DFT results

Within r²SCAN+rVV10, MoLa6O12 in R-3 is found to have a bulk modulus of 134 GPa. Ni7Fe in P4/mmm was studied in DFT (r2SCAN), where its bulk modulus equals 214 GPa. Within r²SCAN+rVV10, La3Si2 in P4/mbm is found to have a bulk modulus of 60 GPa. Within r²SCAN+U, sarcopside Fe3(PO4)2 in P21/c is found to have a bulk modulus of 98 GPa. Within r²SCAN+rVV10, Sn4Ti6Ho in R-3m is found to have a bulk modulus of 105 GPa. Within DFT (r2SCAN), CaMgO2 in Pmmn is found to have a bulk modulus of 136 GPa. Within DFT (r2SCAN), Ga4Rh4Ca3 in I-43m is found to have a bulk modulus of 101 GPa. Cu4Pr3Si4 in Immm was studied in DFT (r2SCAN), where its bulk modulus equals 103 GPa. RuYCaSrO6 in Pc was studied in DFT (r2SCAN), where its bulk modulus equals 150 GPa. Within DFT (r2SCAN), Rh12Ca2Sb7 in P-6 is found to have a bulk modulus of 148 GPa. Within DFT (r2SCAN), Ga3Ti7Hf3Sb3 in P-62m is found to have a bulk modulus of 125 GPa. Within DFT (r2SCAN), LaNiIn4 in Cmcm is found to have a bulk modulus of 71 GPa. In the lab, VCrO4 (VCrO4-type, Cmcm) shows a bulk modulus of 63 GPa. Within r²SCAN+U, VCrO4 in C2/m is found to have a bulk modulus of 160 GPa. Within DFT (r2SCAN), Ni7ZnAs2 in I4/mmm is found to have a bulk modulus of 178 GPa. Within DFT (r2SCAN), Nb2CuSi2 in P4/mbm is found to have a bulk modulus of 185 GPa. ScSrIO6 in P-31c was studied in DFT (r2SCAN), where its bulk modulus equals 92 GPa. Within DFT (r2SCAN), Tl3AsO4 in P63 is found to have a bulk modulus of 11 GPa. HfSc5N5 in C2/m was studied in DFT (r2SCAN), where its bulk modulus equals 193 GPa. Within DFT (r2SCAN), IrIn2O6 in P42/mnm is found to have a bulk modulus of 187 GPa. chalcopyrite BeSiAs2 in I-42d was studied in DFT (r2SCAN), where its bulk modulus equals 84 GPa. Within r²SCAN+U, BaMn2O9As2 in C2 is found to have a bulk modulus of 60 GPa. FeNaO2 in I-42d was studied in r²SCAN+U, where its bulk modulus equals 73 GPa. Within r²SCAN+U, BaFeP2O8 in C2/m is found to have a bulk modulus of 59 GPa. Within r²SCAN+rVV10, PdCa4O6 in R-3c is found to have a bulk modulus of 124 GPa. Within DFT (r2SCAN), Au2BaP4 in Fddd is found to have a bulk modulus of 46 GPa. Within DFT (r2SCAN), MnIrBr6 in R-3 is found to have a bulk modulus of 34 GPa. NbTi3C4 in R-3m was studied in r²SCAN+rVV10, where its bulk modulus equals 279 GPa. Within DFT (r2SCAN), CdLa2Ge3 in Pnma is found to have a bulk modulus of 68 GPa. Within r²SCAN+rVV10, Bi5PbCa8 in I-4 is found to have a bulk modulus of 36 GPa. Within DFT (r2SCAN), AuYO2 in P63/mmc is found to have a bulk modulus of 125 GPa. CuRhZr in Cmcm was studied in DFT-PBEsol, where its bulk modulus equals 174 GPa. Within r²SCAN+rVV10, Nb3Si2 in P4/mbm is found to have a bulk modulus of 206 GPa.